Computed values

Formula  Case  Method  Remark  Segregation energy from an interstitial site in bulk CuAl2 (negative if bound) (most stable site) [eV]
interstitial N at the Σ5 (310)[001] symmetric tilt grain boundary in θ-CuAl2  one solute atom per 0.91 nm²  r2SCAN  not checked against measurements  -0.18